{"formula": "LaNbMnGe2", "sg": "I-4m2", "case": "(100) surface, 4.0 Å film", "xc": "rev-vdW-DF2", "remark": "doubtful: it includes the strain energy of another functional's geometry", "surface energy γ [J m-2]": 1.72}
{"formula": "In4GeS3", "sg": "I4/mmm", "case": "(100) surface, 11.2 Å film", "xc": "PET-MAD-S 1.6 (machine-learned potential)", "surface energy γ [J m-2]": 0.30}